{"formula": "Ir3Cu intermetallic", "sg": "P-6m2, No. 187", "xc": "DFT-r2SCAN", "density of states within about 0.2 eV of the Fermi level [states/eV per atom]": 1.049, "mean Fermi velocity [10⁵ m/s]": 4.176, "shear modulus (Hill average) [GPa]": 130.0, "Young's modulus (Hill average) [GPa]": 341.5, "elastic constant C11 [GPa]": 554.2, "elastic constant C12 [GPa]": 200.3}
{"formula": "AlMoC2", "sg": "P-6m2", "xc": "DFT-PBEsol", "density of states within about 0.2 eV of the Fermi level [states/eV per atom]": 0.234, "mean Fermi velocity [10⁵ m/s]": 7.706, "shear modulus (Hill average) [GPa]": 91.20, "Young's modulus (Hill average) [GPa]": 241.9, "Drude plasma energy (mean over directions) [eV]": 5.817, "Drude plasma energy (in the basal plane) [eV]": 5.140}
{"formula": "Ag2Cd", "sg": "R-3m", "xc": "revPBE", "density of states within about 0.2 eV of the Fermi level [states/eV per atom]": 0.292}
{"formula": "TaWMoIr", "sg": "F-43m", "xc": "DFT-PBEsol", "density of states within about 0.2 eV of the Fermi level [states/eV per atom]": 1.014, "mean Fermi velocity [10⁵ m/s]": 3.664, "shear modulus (Hill average) [GPa]": 90.13, "Young's modulus (Hill average) [GPa]": 245.4, "elastic constant C11 [GPa]": 364.8, "elastic constant C12 [GPa]": 259.4}
{"formula": "α-tin", "sg": "Fd-3m, No. 227", "case": "under uniaxial strain of +2% in the [111] direction", "xc": "DFT-r2SCAN", "density of states within about 0.2 eV of the Fermi level [states/eV per atom]": 0.041, "energy relative to the unstrained cell [meV/atom]": 3.354, "uniaxial stress, positive in tension [GPa]": 1.468}
{"formula": "IrO2", "sg": "P42/mnm", "case": "at 6 GPa", "xc": "DFT-PBEsol", "density of states within about 0.2 eV of the Fermi level [states/eV per atom]": 0.459, "Drude plasma energy (mean over directions) [eV]": 4.016, "Drude plasma energy (in the basal plane) [eV]": 4.330, "Drude plasma energy (along c) [eV]": 3.299, "resistivity times mean free path, ρλ (mean over directions) [10⁻¹⁶ Ω m²]": 11.74, "resistivity times mean free path, ρλ (in the basal plane) [10⁻¹⁶ Ω m²]": 10.53}
{"formula": "Ag2In3 intermetallic", "sg": "P-3m1, No. 164", "case": "at the lattice parameters of Pd2In3", "xc": "DFT-r2SCAN", "density of states within about 0.2 eV of the Fermi level [states/eV per atom]": 0.346, "Drude plasma energy (mean over directions) [eV]": 7.612, "Drude plasma energy (in the basal plane) [eV]": 7.704, "Drude plasma energy (along c) [eV]": 7.426, "resistivity times mean free path, ρλ (mean over directions) [10⁻¹⁶ Ω m²]": 10.16, "resistivity times mean free path, ρλ (in the basal plane) [10⁻¹⁶ Ω m²]": 10.06}
{"formula": "W2Al3 intermetallic", "sg": "I4/mmm, No. 139", "xc": "LAK", "density of states within about 0.2 eV of the Fermi level [states/eV per atom]": 0.413}
{"formula": "WC-type NbN", "sg": "P-6m2", "case": "+2% biaxial strain in the (11-20) plane, other dimensions held", "xc": "revPBE", "density of states within about 0.2 eV of the Fermi level [states/eV per atom]": 0.099, "energy relative to the unstrained cell [meV/atom]": 19.77, "mean in-plane stress, positive in tension [GPa]": 14.07}
{"formula": "rock-salt yttrium monoselenide", "sg": "Fm-3m, No. 225", "case": "under biaxial strain of +2% in the (001) plane, other dimensions fixed", "xc": "DFT-r2SCAN", "density of states within about 0.2 eV of the Fermi level [states/eV per atom]": 0.510, "mean Fermi velocity [10⁵ m/s]": 8.219, "Drude plasma energy (mean over directions) [eV]": 6.251, "Drude plasma energy (in the basal plane) [eV]": 6.194, "Drude plasma energy (along c) [eV]": 6.362, "resistivity times mean free path, ρλ (mean over directions) [10⁻¹⁶ Ω m²]": 11.04}
{"formula": "zinc-blende SnGe", "case": "+1.6% (001) biaxial strain", "xc": "DFT (LDA)", "density of states within about 0.2 eV of the Fermi level [states/eV per atom]": 0.072}
{"formula": "YPt2Sn intermetallic", "sg": "Fm-3m, No. 225", "xc": "LAK", "density of states within about 0.2 eV of the Fermi level [states/eV per atom]": 0.472, "mean Fermi velocity [10⁵ m/s]": 8.180}